Calculated properties

LDA gives Al$_4$ZnMgO$_8$ (F$\bar{4}$3m, #216) a volume of 9.2 Å³/atom.